compound, symmetry, system, method, remark, result
LaNiBC, P4/nmm, (001) surface, "learned potential, on a structure that it relaxed and DFT didn't", -, "MLIP adsorption energy E_ads of N at the MLIP-relaxed geometry -1.11 eV; MLIP adsorption energy E_ads of O at the MLIP-relaxed geometry -0.67 eV; ΔE_ads(N*) − ΔE_ads(O*) (MLFF energies, MLFF-optimised structures) -0.45 eV"
DyPdTl, P-62m, interstitial H atom, DFT-r2SCAN, 4f moments left out, binding energy for single-H insertion 0.39 eV; relaxation volume of one H interstitial 3.3 Å3; net cell magnetic moment change ΔM for one added H atom 0.00 Bohr magnetons